| compound | space group | system | functional | remark | result |
|---|---|---|---|---|---|
| Si(110) surface with each topmost Si atom bonded to one H atom | - | etch step (*Si)(*SiH)2Si(NH2) + H2O(g) → (*Si)(*SiH)Si(NH2)(OH) + *SiH2 (H2O breaking the Si-Si chain bond), in-plane cell area of 1.25 nm² | HSE06-D3(BJ)//r2SCAN+rVV10 | its k-points omit Γ, so the gap may be too wide | computed band gap of the thin slab before the reaction step, including surface states 2.50 eV; highest occupied level of the slab relative to the vacuum level before reaction -5.50 eV; LUMO level of the slab before the etch step (E_vac = 0) -3.00 eV; computed E_gap (thin slab, incl. surface states, TS) 2.45 eV; computed bandgap of the thin slab with surface states in the adsorbed-product configuration 2.46 eV |
| gaseous Cl2O | - | name: dichlorine monoxide | binary-encounter-Bethe (BEB) theory on G0W0 levels//ωB97X-D3(BJ) | not checked against measurements | σ_ion (total, electron impact, 100 eV) 7.92 Å²; σ_ion (total, electron impact, 200 eV) 6.36 Å²; σ_ion (total, electron impact, 500 eV) 3.76 Å²; σ_ion (total, electron impact, 1000 eV) 2.28 Å² |
| the reaction Ni(Me-amd)2(g) + SiH4(g) → Ni(s) + [CH3][N]1[SiH]2[N]([CH3])[C]12[CH3](g) + C2H6(g) + 2 CH2NH(g) | - | Me-amd: N,N'-dimethylacetamidinate | optB88-vdW//rev-vdW-DF2 | this method missed its lab check, putting depositions too far uphill | electronic reaction energy ΔE_r 0.51 eV; thermodynamic driving force as ΔG of reaction at 200 °C, each gas at 1 bar -1.03 eV; thermodynamic driving force as ΔG of reaction at 300 °C, each gas at 1 bar -1.36 eV; thermodynamic driving force as ΔG of reaction at 400 °C, each gas at 1 bar -1.69 eV |
| vapor-phase conversion of Co(CH2CHCH2)(CO)3 and SiH2I2 into CoI(CO)3 and SiH2ICH2CHCH2 by exchange of ligands | - | - | PW6B95-D3(BJ)//ωB97X-D3(BJ) | not checked against measurements; part of the path wasn't followed, so the barrier may be higher | activation enthalpy at 298 K relative to the separated reactants on the singlet surface 88.3 kJ mol⁻¹ |
| upward diffusion of subsurface boron at the Si/Ti-terminated (210) facet of TiSi | - | axes b < c < a, 1.0 B atoms/nm², from its most stable site 2.15 to 4.3 Å deep to that up to 2.15 Å deep | BEEF-vdW on rescaled rev-vdW-DF2 geometries | not checked against measurements | energy barrier for the entire pathway, neglecting zero-point vibrational energy 1.86 eV |
| α-cristobalite SiO2(101) with 4.9 single silanols per nm² | - | reaction Zr-O-H* + ZrCl4 → Zr-O-ZrCl3* + HCl (next cycle's ligand exchange; following O-H* + ZrCl4 → O-ZrCl3* + HCl and then O-ZrCl3* + H2O → O-ZrCl2(OH)* + HCl and then O-ZrCl2(OH)* + H2O → O-ZrCl(OH)2* + HCl and then O-ZrCl(OH)2* + H2O → O-Zr(OH)3* + HCl; the grafted Zr is bonded to one O and one OH of the surface), 1.63 nm² cell | r2SCAN+rVV10 | - | zero-point correction to the barrier height measured from the adsorbed reactants -0.09 eV; ΔZPE‡ relative to the separated reactants -0.08 eV; zero-point energy correction to the adsorption energy before reaction 0.02 eV; zero-point energy correction to the reaction energy (separated reactants to separated products) -0.10 eV |
| amorphous Ga-Zn oxide (Ga:Zn = 1:1) | - | Zn atom (bonded to 4 O at 1.88 to 2.07 Å), defect-free, quenched sample 7 | DFT (r2SCAN) | such values missed their lab check; a learned potential made the glass; the sign means little, as η is near 1 | nuclear quadrupole coupling constant C_Q of ⁶⁷Zn 27.8 MHz; asymmetry parameter of the nuclear quadrupole interaction 0.95 |
| tungsten | Im-3m, cubic | ordered substitutional alloy with Sb occupying 1/16 of the W sites, charge-neutral W15Sb cell with Pm-3m symmetry, uniaxial tensile loading along [100], all other stress components relaxed to zero | DFT (r2SCAN) | - | elastic strain energy per atom under a tensile strain of 15% 240.4 meV atom⁻¹; elastic strain energy per atom under a tensile strain of 17.5% 296.4 meV atom⁻¹ |
| amorphous oxide with a metal composition of In:Ga:Zn = 1:4:1 | - | O atom (neighbours Zn at 1.93 Å (which has 5 O), Zn at 1.95 Å (4 O), Ga at 2.05 Å (5 O), In at 2.47 Å (4 O); 3.47 Å from the defect) at an O vacancy (charge 0; the missing O was bonded to 1 In, 1 Ga and 1 Zn; nearest metals Ga at 1.5 Å, In at 1.8 Å, Zn at 2.5 Å, Ga at 3.3 Å and Ga at 3.5 Å), 1 eV broadening applied, energy calibrant: measured ZnO peak | r2SCAN with half a core hole | such values missed their lab check; a learned potential made the glass | oxygen K-edge XAS onset (0.25 Mb cross-section threshold) 531.76 eV; center of gravity of the O K-edge absorption from 528 to 548 eV 538.71 eV; position of the 1st of 3 absorption peaks at the O K edge 535.0 eV; energy of the 2nd of 3 maxima in the oxygen K-edge X-ray absorption spectrum 538.0 eV; O K-edge XANES peak position (peak 3 of 3) 546.2 eV |
| a-GaZnO (Ga:Zn = 5:1) | - | O atom (neighbours Ga at 1.80 Å (which has 3 O), Ga at 1.82 Å (4 O); 3.53 Å from the defect) at an O vacancy holding one H (charge 0; as H on metal; the missing O was bonded to 3 Ga; nearest metals Ga at 1.8 Å, Ga at 1.9 Å, Ga at 2.5 Å, Ga at 3.0 Å and Zn at 3.0 Å) | HSE06 on r2SCAN geometries | a learned potential made the glass; this form is never the stable one in HSE06 | s-orbital spin population in the atom's PAW sphere 0.005 electrons; atomic p spin population (PAW sphere) 0.146 electrons |
| Si0.5Ge0.5(100)(2×1) with two H per dimer (one on each atom) | - | etch step H2O2(g) → H2O (near the surface, with no covalent bond to it) + O (on the site's neighbour Ge and a further Ge), with the surface's Ge-Ge parted (the first reaction of H2O2 near the Si-Ge back bond of (*Ge)(*GeH)(*Si)SiH), near the site: one Ge that starts bonded to Si at 2.40, Ge at 2.43, Ge at 2.45 and Ge at 2.45 Å, 1.22 nm² cell | transition-state theory on RPBE//r2SCAN+rVV10 | r2SCAN+rVV10 missed its lab check on barriers; another bond may react more easily; one random arrangement of the alloy | log₁₀[r(1 Torr, 25 °C)/s⁻¹] for reaction from the gas phase (r per free site) -10.4; log₁₀[r(1 Torr, 250 °C)/s⁻¹] for reaction from the gas phase (r per free site) -4.6; log₁₀[r(1 Torr, 600 °C)/s⁻¹] for reaction from the gas phase (r per free site) -1.3 |
| diffusion of the pair of substitutional S and a vacancy on Ni sites along the coincidence interface of NiAl(110) with Ta-terminated WC-type TaN(0001) | - | 13:20 surface unit cells, twist angle 16.1°, in-plane strain in TaN of 1.5% and -0.6% | DFT (PBEsol) | the same calculation in r2SCAN missed its lab check; an idealized interface | defect segregation energy, E_seg, from the NiAl bulk to the boundary (negative for attraction) -2.42 eV |
| a-InGaO (In:Ga = 2:1) | - | In atom (with a share of the trapped electrons; neighbours O at 2.10, 2.18 and 2.40 Å; H at 2.11 Å; nearest metal In at 2.82 Å; 1.4 Å from the defect) at an O vacancy with one H 2.6 Å away (charge -1; as H on metal; the missing O was bonded to 2 In and 1 Ga; the metals nearest to the vacant site are In at 1.4 Å, In at 1.9 Å, Ga at 2.2 Å, In at 3.4 Å and In at 3.4 Å) | LAK ΔSCF on r2SCAN geometries | not checked against measurements; a learned potential made the glass; metals trap two of the electrons, and in HSE06 such forms are almost never as stable as charge +1; without the cell's charged background, about 0.2 eV higher per unit of positive charge | In 3d binding energy relative to the average for indium in the defect-free film -0.18 eV |
| amorphous Ga-Zn oxide (Ga:Zn = 1:2) | - | random O atom, defect-free | LAK with a full core hole on r2SCAN geometries | such values missed their lab check; a learned potential made the glass | site-to-site scatter of the normalized first moment of the O K-edge absorption spectrum (1σ, 56 sites) 0.19 eV; centroid of the O K-edge X-ray absorption spectrum from 528 to 548 eV, broadened by 1 eV, aligned to the experimental peak of ZnO and averaged over the 12 O sites coordinated by 2 Ga and 1 Zn 538.69 eV; centroid of the O K-edge X-ray absorption spectrum from 528 to 548 eV, broadened by 1 eV, aligned to the experimental peak of ZnO and averaged over the 5 O sites coordinated by 2 Ga and 2 Zn 538.66 eV; centroid of the O K-edge X-ray absorption spectrum from 528 to 548 eV, broadened by 1 eV, aligned to the experimental peak of ZnO and averaged over the 11 O sites coordinated by 1 Ga and 2 Zn 538.59 eV; centroid of the O K-edge X-ray absorption spectrum from 528 to 548 eV, broadened by 1 eV, aligned to the experimental peak of ZnO and averaged over the 18 O sites coordinated by 1 Ga and 3 Zn 538.61 eV; O K-edge NEXAFS centroid position (528 to 548 eV, broadened by 1 eV, energy axis calibrated on the experimental ZnO peak, mean of the 6 absorbing sites with a first coordination shell of 4 Zn) 538.54 eV |
| titanium trialuminide | I4/mmm, tetragonal | Os incorporated on the Ti sublattice (Os_Ti) | optB86b-vdW on r2SCAN geometries | not checked against measurements | heat of solution of osmium (references: bulk Os and bulk Ti) 0.60 eV |
| bare (010) surface of NiSi (space group Pnma, b < a and b < c) | - | surface Si atom (bonded to 4 Ni and Si, and to N of the adsorbate; 0.1 Å above the adsorbate-free surface's top heavy atom; one of 2 alike) beside intact adsorbed Hf(NMe2)4, adsorption density 0.44 nm⁻² | RPBE ΔSCF on r2SCAN+rVV10 geometries | its lab check passed, but had no case like this; the thin slab distorts; the surface is metastable, as it has a lower form; partly dissociated, with a bond stretched by over 18% | Si 2p3/2 binding energy (referenced to the Fermi level, calibrated to one measured line) 99.76 eV; Si 2p3/2 chemical shift referenced to the substrate's own Si 2p3/2 line 0.08 eV |
| Pt on Ta's site in amorphous TaB2 | - | mean over sites | DFT (r2SCAN) | a learned potential made the glass | Bader charge on the Pt atom -0.67 e; QTAIM atomic volume of Pt 17.2 Å³; magnetic moment on Pt 0 Bohr magnetons; nearest-neighbour distance from Pt 2.12 Å |
| rutile titanium dioxide | - | Re incorporated on the Ti sublattice (Re_Ti) | hybrid DFT (HSE06) | spin-orbit coupling matters here, and is left out; less sure for a partly filled d or f shell; the host's gap is unsure | transition level ε(3+/2+) measured from the VBM 2.00 eV; transition level ε(3+/2+) measured down from the CBM 1.42 eV |
| W2C | P-31m | Ga migration by the vacancy mechanism, on W's site, paired with a vacancy of W, rich limits set by the pure elements or spontaneous vacancies, ignoring other compounds | RPBE on r2SCAN geometries | the same calculation in r2SCAN missed its lab check; diffusion in real samples may be far faster | diffusion activation energy at the equilibrium vacancy concentration under W-rich conditions 3.78 eV; diffusion activation energy at the equilibrium vacancy concentration under C-rich conditions 3.73 eV |
| glassy WO3 | - | reaction W-O + HBr → W-Br + H-O of one molecule with one W-O bond, lowest value found among bonds of this type | rev-vdW-DF2 on r2SCAN+rVV10 geometries | the same calculation in r2SCAN+rVV10 missed its lab check on reaction energies; a learned potential made the glass; its cells are open ones, with large voids; the search is unsure in glasses with a metal | reaction energy ΔE referenced to the isolated molecule and the bare glass, negative if favorable -1.19 eV |
| an O vacancy with added H near the interface of SiO2 on the polar faces of GaN | - | 2.5 Å into the amorphous SiO2 from interface 1, the Ga face, (0001), of GaN against SiO2 | TASK | one site in one model; shallow levels aren't counted; the passivant doesn't stay bonded at the defect; the defect moves or rebonds away from this site | preferred charge state in the p-type limit (Fermi level at the GaN VBM) 3 e; stable charge q at the GaN conduction-band edge Fermi level position -1 e |
| amorphous oxide with a metal composition of In:Ga:Zn = 4:2:3 | - | In atom (bonded to 5 O; 2.51 Å from the defect) at an O vacancy holding two H (charge 0; as two H on metals; the missing O was bonded to 1 In, 1 Ga and 2 Zn; nearest metals Ga at 1.6 Å, Zn at 1.9 Å, In at 2.5 Å, Zn at 2.7 Å and Zn at 3.4 Å) | DFT (r2SCAN) | not checked against measurements; a learned potential made the glass; with the core hole its sign may differ | In 1s BE shift (initial state only) vs. mean In BE of the defect-free film -0.12 eV; initial-state indium 1s core-electron binding energy minus that of the same atom without the defect -0.20 eV |
| hafnium oxide | Pca2_1, orthorhombic | complex formed by Al incorporated on the Hf sublattice and N incorporated on the O sublattice (Al_Hf–N_O), charge +3, at a 3-fold site of O, C1 symmetry, local vibrational mode: the 2nd highest of 2, an asymmetric O-N-O stretch | DFT (r2SCAN) | its lab check passed, but had no case like this | vibrational frequency in the harmonic approximation 937 cm^-1; localised-mode wavenumber in the harmonic approximation for ¹⁵N rather than ¹⁴N on the defect's N site 919 cm^-1 |
| P substituting for Cu at the Σ5 (210)[001] symmetric tilt grain boundary in fcc Cu | - | one P atom per 0.14 nm² of boundary, pulled along its normal at 0 K with the lateral lattice held, 30-site bicrystal 3.6 Å across at its narrowest with boundaries 12 Å apart | RPBE | not checked against measurements; usually a few % past an instability | peak normal stress σ_max in an ab initio tensile test 11.9 GPa |
| monoclinic ZrO2 | P21/c | Cl on O's site next to Mg on Zr's site, charge 0, spin 1/2, on the O site with 3 Zr at a mean 2.09 Å, about C1 symmetry, nucleus: Zr with 7 O at 2.09 to 2.21 Å and 1 Cl at 3.26 Å, 2.14 Å from the atom with the most spin | DD-PBE0 on HSE06 geometries | this charge is never the stable one; the isotropic part lacks core polarization | ⁹¹Zr anisotropic hyperfine coupling constant b (A∥ = a + 2b) -0.54 MHz |
| H3PO4 attack on Ga(OH)2(H2O)–OIn(OH)2(H2O) with rupture of the Ga–O bond in aqueous solution (molecular model of indium, gallium, zinc or tin oxides such as IGZO or ITO) | - | extra explicit waters: 3, etchant: 1 M, path: new group binds to the metal first | ωB97M-V/SMD//B3LYP-D4 | this method missed its lab check; the metal has fewer neighbors than in many solids, so may react far more easily than its film; the metal may hold too few waters; ωB97M-V's barriers on metals are below measured ones; forms with a further bridge, which can be much lower, were left out | gas-phase electronic component of the free-energy barrier at 25 °C 52.4 kJ mol⁻¹; solvation part of ΔG_act (continuum model, T = 25 °C) 10.5 kJ mol⁻¹; ZPE contribution to ΔG‡ at 25 °C -14.2 kJ mol⁻¹; thermal enthalpy contribution to ΔG‡ at 25 °C 1.9 kJ mol⁻¹; −TΔS contribution to ΔG‡ at 25 °C -4.3 kJ mol⁻¹ |
| 4H-SiC | P63mc | Ca on Si's site, 4H polytype, charge -1, spin 1/2, on the quasi-cubic site of Si, about Cs symmetry, nucleus: Ca with 5 C at 2.23 to 2.95 Å, part of the defect, 2.23 Å from the atom with the most spin | r2SCAN on HSE06 geometries | the isotropic part lacks core polarization | isotropic ⁴³Ca hyperfine coupling a -10.7 MHz; anisotropic ⁴³Ca hyperfine constant b (A∥ = a + 2b) -8.67 MHz |
| adsorbed I atom on the Si-terminated (112) surface of tetragonal WSi2 carrying 4.0 preadsorbed N(CH3)2 per nm² | - | A = 1.24 nm² | r2SCAN+rVV10//rev-vdW-DF2 | the same calculation in rev-vdW-DF2 missed its lab check on clean surfaces | adsorbate binding energy (negative = attractive) -2.63 eV; weakening of adsorption relative to the clean surface (positive if weaker) 0.21 eV |
| hexagonal boron nitride | - | complex formed by Mg incorporated on the B sublattice and Si incorporated on the B sublattice (Mg_B–Si_B), at the measured lattice, charge +1, spin 1/2, about C1 symmetry, nucleus: B with 3 N at 1.44 to 1.45 Å, 1.44 Å from the atom with the most spin | hybrid DFT (HSE06) | in a test radical the isotropic part was over 25% off the all-electron value | A(¹¹B) principal value (smallest in magnitude) -5.72 MHz; ¹¹B principal hyperfine component A_2 (intermediate in magnitude) -19.4 MHz; largest-magnitude principal value of the ¹¹B hyperfine tensor -22.5 MHz; core-polarization correction to the ¹¹B Fermi-contact hyperfine coupling 0.57 MHz |
| Si-N bond cleavage in Si(NHSiH3)2(NH2)-NHSiH3 (silicon nitride cluster model) by HO2⁻ in water, O-O bond of HO2⁻ retained | - | explicit solvation by 3 further H2O, 1 mol dm⁻³ etchant, by an associative mechanism | ωB97M-V/SMD//B3LYP-D4 | this method missed its lab check | electronic energy of the post-reactive complex measured from the reactants at infinite separation -95.8 kJ mol⁻¹ |
| thermal ALD of TiSi2 on Si/Ti-terminated C54-TiSi2(131) (axes a < b < c) from Ti(N(CH3)2)3Cp, then SiH3N(CH3)2 | - | doses: 10 Pa for 2 s then 100 Pa for 10 s, with 5 s purges | a mean-field microkinetic model on RPBE//rev-vdW-DF2 (worse than guessing on published processes) | this model missed its lab check; the precursor already loosens a ligand as it lands; the model has no sink for the precursor's carbon, so any that stays limits growth; saturation is unsure, as dense layers rebuild the surface; no growth of TiSi2, with solid SiC favoured; that may be false, as this functional puts deposition too far uphill | net growth per cycle of silicon at a deposition temperature of 100 °C 0.00 atoms/nm²; net growth per cycle of titanium at a deposition temperature of 100 °C 0.00 atoms/nm² |
| alpha-Ga2O3 | R-3c | Mn on Ga's site, charge +1, 3 unpaired electrons, no free-carrier scattering, 1e20 defects/cm³, averaged over directions | PBEsol (partly with r2SCAN force constants) + T-matrix and Boltzmann transport | the same calculation in r2SCAN missed its lab check on dopants that give free carriers; the defect's scattering is probably a little low; leaves out scattering by the defect's spin or reorientation | 200 K lattice thermal conductivity 24.6 W/(m·K); 400 K lattice thermal conductivity 10.6 W/(m·K); 600 K lattice thermal conductivity 6.94 W/(m·K) |